According to optB88-vdW//rev-vdW-DF2, the dissociation of star-shaped C4* into CCC* and C* on Al-terminated Al3Ta(110) (star-C4: three bare carbon atoms around a fourth) (remark: the same calculation in rev-vdW-DF2 missed its lab check) has an activation energy from the adsorbed reactant of 1.06 eV.
According to RPBE//rev-vdW-DF2, scission of surface-bound RuH(PF3)3 into surface-bound RuH(PF3)2 and PF3 on Ru(0001) (remark: an earlier saddle may be higher) has an activation energy from the adsorbed reactant of 0.70 eV.
At the RPBE//rev-vdW-DF2 level, the reaction CH3CH* → CH3* + CH* on Mo(321) shows an activation energy from the adsorbed reactant of 0.82 eV.
According to rev-vdW-DF2, scission of surface-bound CCHCHCHCCHC into surface-bound CCHCHCHC and CHC on Ir(111) (remark: this method missed its lab check) has an activation energy from the adsorbed reactant of 1.61 eV.
According to rev-vdW-DF2, the SiH2CH2CHCH2* → CH2CHCH2* + SiH2* step on the Ni-terminated (100) facet of δ-Ni2Si, indexed with b < a < c (remark: this method missed its lab check) has an activation energy from the adsorbed reactant of 1.10 eV.
At the optB88-vdW//rev-vdW-DF2 level, MoO(NH2)*-to-Mo(NH)(OH)* conversion on Mo/N-terminated beta-Mo2N(001) (remark: the same calculation in rev-vdW-DF2 missed its lab check; a much lower path may exist) shows an activation energy from the adsorbed reactant of 2.61 eV.
According to RPBE//rev-vdW-DF2, the reaction Al(CH3)2F* → Al(CH3)F* + CH3* on Rh(111) has an activation energy from the adsorbed reactant of 0.06 eV and a transition-state energy relative to the gas-phase reactant of -0.65 eV.
At the r²SCAN+rVV10//rev-vdW-DF2 level, cleavage of hydrogen from surface-bound CH2C(CH)CH2, with CH2C(C)CH2 and H both staying adsorbed, on θ-CuAl2(001) terminated by aluminum (remark: the same calculation in rev-vdW-DF2 missed its lab check; the surface itself rearranges) shows an activation energy from the adsorbed reactant of 1.79 eV.
At the r²SCAN+rVV10//rev-vdW-DF2 level, decomposition of surface-bound cyclo[CH(SiI2)CHCHCHCH] to surface cyclopentadienyl and surface SiI2 on Mo3Si(110) terminated by Si (remark: the same calculation in rev-vdW-DF2 missed its lab check; the barrier may be too low, as DFT didn't follow the whole path; the barrier may be far too high, as the path may not begin at the reactant's lowest pose) shows an activation energy from the adsorbed reactant of 1.12 eV.
According to r²SCAN+rVV10//rev-vdW-DF2, the reaction SiH2Cl2* → SiH2Cl* + Cl* on Co/Si-terminated CoSi(100) precovered with 8.5 Cl per nm² (1.17 nm² cell) (remark: the same calculation in rev-vdW-DF2 missed its lab check on clean surfaces' barriers; the surface itself rearranges; it may split as it lands; the layer rearranges into a higher form than its reference, and a lower one may exist; the slab's lower magnetic state isn't used) has an activation energy from the adsorbed reactant of 2.52 eV.
At the RPBE//rev-vdW-DF2 level, the reaction SiHN(C(CH3)(NCH3))(CH3)* → SiN(C(CH3)(NCH3))(CH3)* + H* on Sc/Si-terminated ScSi(010) (axes c < a < b) (remark: the program warned about an electronic state) shows an activation energy from the adsorbed reactant of 0.44 eV.
According to RPBE//rev-vdW-DF2, the reaction Ti(NH2)CpCl2* → Ti(NH2)CpCl* + Cl* on N/Ti-terminated TiN(100) has an activation energy from the adsorbed reactant of 0.12 eV.